Computed values

With GGA-PBEsol, we obtain for K2TlPO4 [Imm2, no. 44] (ε_biax = +1.5% in the (001) plane) (remark: doubtful) a direction-averaged hole mass mh (harmonic mean) of 1.392 m_e. Calculations on Rb4CuAu3O8 [Cm, no. 8] (at p = 1.5 GPa) with GGA-PBEsol (remark: doubtful: two programs disagree under PBEsol) yield a calculated smallest direct gap of 0.645 eV. Calculations on W5Cr4 [I4/mmm, no. 139] with SevenNet-0 (machine-learned potential) yield a wavenumber of the lowest-lying optical phonon at the Brillouin zone centre (negative if imaginary) of 61.24 cm^-1. With r²SCAN+D3(BJ), we obtain for As2S2Se [R3m, no. 160] an enthalpy of formation of -0.1 eV/atom. With GGA-PBEsol, we obtain for CuZr [Cm, no. 8] (-1.5% [001] uniaxial strain) an average volume per atom of 17 Å^3/atom. Calculations on Mn3Co [P-4m2, no. 115] with MACE-MPA-0 (machine-learned potential) yield an average volume per atom of 11 Å^3/atom. With r²SCAN, we obtain for LaHfSbO6 [P312] (-1% biaxial strain in the (11-20) plane) a median photon energy of the optical transitions of 9.504 eV, a strain energy per atom of 2.120 meV/atom and a mean in-plane normal stress in the tension-positive convention of -2.035 GPa. With vdW-DF-C09, we obtain for Sr2GeO4 [I4/mmm] an enthalpy of formation of -2.7 eV/atom. With GGA-PBEsol, we obtain for SnSi3O8 [C2, no. 5] an average volume per atom of 16 Å^3/atom. With GGA-PBEsol, we obtain for β-MoSi2 [P6222, no. 180] (uniaxial ε_[0001] = +3%, ε⊥ = 0) a strain energy per atom of 14.94 meV/atom and a σ (uniaxial, tension positive) of 11.54 GPa. Calculations on BaTi2InO6 [Cm, no. 8] (constrained to the BaTi2AlO6 lattice) with MS-PBEl yield a net magnetization of 0.1 μB/atom. Calculations on GeNbF6 [Fm-3m, no. 225] with PET-MAD-S 1.6 (machine-learned potential) yield a Hill-averaged shear modulus GH of 9.25 GPa, a Hill-averaged Young's modulus of 26.45 GPa, a c11 of 121.7 GPa, a c12 of 32.84 GPa, a c44 of 0.32 GPa and a Poisson's ratio (Voigt–Reuss–Hill average) of 0.429. With GGA-PBEsol, we obtain for NaUSe4 [R-3m] an average volume per atom of 25 Å^3/atom. With r²SCAN+SOC, we obtain for GaCoF6 [R-3, no. 148] (-1.5% [0001] uniaxial strain) a net magnetization of 0.5 μB/atom. Calculations on Sc3CoCu2 [P4/mmm, no. 123] with GGA-PBEsol (remark: doubtful) yield a spin polarization around the Fermi energy of 6.44 %. Calculations on Sc2Se3 [Immm] with MACE-MPA-0 (machine-learned potential) yield an average volume per atom of 33 Å^3/atom.